Simulation summary

With PBEsol, we obtain for Si<sub>2</sub>CSn in Fmm2, orthorhombic a formation energy from the elements of 0.40 eV atom⁻¹.

With HSE06, we obtain for RbClF in I4/mmm, tetragonal a formation energy from the elements of -1.85 eV atom⁻¹.

Calculations on Ag<sub>2</sub>GeS<sub>3</sub> in Cmc2<sub>1</sub>, orthorhombic with r2SCAN yield a formation energy from the elements of -0.32 eV atom⁻¹. Measurements on it find a formation enthalpy of -198 kJ/mol (298 K, EMF).

With PBEsol, we obtain for WNbRuCu in P2/m, monoclinic a formation energy from the elements of 0.08 eV atom⁻¹.

Calculations on Gd2Ni2Sn in Immm with PBEsol yield a formation energy from the elements of -0.61 eV atom⁻¹.

Calculations on ZrNi<sub>2</sub>Cd<sub>3</sub> in P6/mmm, hexagonal with PBEsol yield a formation energy from the elements of 0.07 eV atom⁻¹.

With OFR2, we obtain for LaAuZn2Al in Imm2 (remark: doubtful: it includes the strain energy of another functional's geometry) a formation energy from the elements of -0.56 eV atom⁻¹.

With r2SCAN, we obtain for Cd<sub>2</sub>SnPbSb<sub>4</sub> in I-4, tetragonal a formation energy from the elements of -0.05 eV atom⁻¹.

With MS-B86bl, we obtain for Hf<sub>2</sub>Ta<sub>3</sub>VC<sub>4</sub> in C2, monoclinic a formation energy from the elements of -0.68 eV atom⁻¹.

Calculations on AuAgIn in F-43m, cubic with HSE06 yield a formation energy from the elements of -0.07 eV atom⁻¹.

With r2SCAN, we obtain for InAl<sub>2</sub>P<sub>2</sub>N in I-4m2, tetragonal a formation energy from the elements of -0.59 eV atom⁻¹.

Calculations on ordered Cd<sub>0.5</sub>Hg<sub>0.5</sub>C<sub>2</sub>N<sub>2</sub>SeS in C2, monoclinic with r2SCAN yield a formation energy from the elements of 0.16 eV atom⁻¹.

Calculations on CaRh<sub>4</sub>P<sub>3</sub> in P4/mmm, tetragonal with r2SCAN yield a formation energy from the elements of -1.00 eV atom⁻¹.

Calculations on Hf<sub>2</sub>TiC<sub>3</sub> in I4/mmm, tetragonal with WC (remark: doubtful: it includes the strain energy of another functional's geometry) yield a formation energy from the elements of -0.94 eV atom⁻¹.

Calculations on HfNb<sub>2</sub>C<sub>2</sub> in R-3m, rhombohedral with r2SCAN-L (remark: doubtful: it includes the strain energy of another functional's geometry) yield a formation energy from the elements of -0.79 eV atom⁻¹.

Calculations on Zr3C2Si in P63/mmc with vdW-DF2 yield a formation energy from the elements of -0.83 eV atom⁻¹.